Calculated properties

Formula & System & Functional & Remark & Result \\
\hline
amorphous InGaZnO4 (cooled at 3 K/ps) & O atom (bonded to 1 In and 2 Ga; 2.52 Å from the defect) at an O vacancy holding two H (charge +2; as one H on metal and a hydroxyl; the missing O was bonded to 2 In and 1 Ga; nearest metals Ga at 1.9 Å, In at 2.0 Å, In at 2.3 Å, Ga at 3.3 Å and Zn at 3.6 Å) & LAK on r2SCAN geometries & such values missed their lab check; a learned potential made the glass & quadrupole coupling C_Q of ¹⁷O 5.11 MHz \\
gaseous WBr5 & name: tungsten pentabromide & binary-encounter-Bethe (BEB) theory on Hartree-Fock orbitals with an ωB97M-V threshold & not checked against measurements; its ionization threshold is unsure; Hartree-Fock's electronic state may differ from DFT's & electron-impact ionization rate coefficient (Maxwellian electrons, kT = 2 eV) 7.5e-16 m³/s; electron-impact ionization rate coefficient (Maxwellian electrons, kT = 3 eV) 5.9e-15 m³/s; electron-impact ionization rate coefficient (Maxwellian electrons, kT = 5 eV) 3.7e-14 m³/s; electron-impact ionization rate coefficient (Maxwellian electrons, kT = 10 eV) 1.8e-13 m³/s \\
rutile cell of 8 TiO$_2$ formula units in which 1 Sc and 1 P occupy Ti sites & lowest in energy of the arrangements tried, relaxed to σ$_{ij}$ = 0, Cm space group, indexed on the ideal rutile cell with a ≤ b & GGA-PBEsol & the same calculation in PBEsol on the r2SCAN+rVV10 structure missed its lab check & optical permittivity along a 6.01; optical permittivity along b 6.01; optical permittivity along c 7.39 \\
otherwise H-covered Ge(001)-2×1 & reaction Cl* + H* → HCl(g) (recombinative desorption) with one atom from each of two neighbouring top atoms that aren't dimerised (GeH-Cl and GeH-H), 2.56 nm² cell & r2SCAN+rVV10 & not checked against measurements & reaction energy (to the separated products) 0.57 eV; reaction energy (to the adsorbed products, before desorption) 0.41 eV; desorption energy of the gaseous product 0.16 eV \\
methylated a-SiO$_2$ representing SiOCH, with surface densities of 2.8 nm⁻² for Si-CH$_3$ and 1.4 nm⁻² for OH & reaction OH* + Si(OH)(OtBu)3 → C12H27O4Si* + H2O (Si(OH)(OtBu)3 = tris(tert-butoxy)(hydroxy)silane), 1.45 nm² slab cell, gas phase at 10 Pa & transition-state theory on r2SCAN+rVV10 & this method missed its lab check on sticking probabilities; one patch of a glass that a learned potential made; the slab may have a lower form; with estimated vibrations & log10 of the prefactor of the reaction from the adsorbed state in s⁻¹ (250 °C) 11.8; log10 of the rate constant of the reaction from the adsorbed state in s⁻¹ (250 °C) -1.6 \\
gaseous TiF3(NH2) & name: amidotrifluorotitanium & ωB97M-V//ωB97X-D3(BJ) & - & change in the cation's energy on relaxing from the neutral's geometry -0.76 eV; change in the anion's energy on relaxing from the neutral's geometry -0.79 eV \\
O vacancy in amorphous In–Zn–O with a cation ratio In:Zn of 1:1 & site-averaged, Fermi level at the conduction band minimum (n-type limit), ½O$_2$ reference & HSE06 (relaxed in HSE06) & a learned potential made the glass; not checked against measurements & formation energy (charge +2) 2.61 eV \\
HCOOH* + Cl* → HCOO* + HCl* on Ru(0001) & - & rev-vdW-DF2 & not checked against measurements & reaction energy (each species adsorbed separately) 0.93 eV \\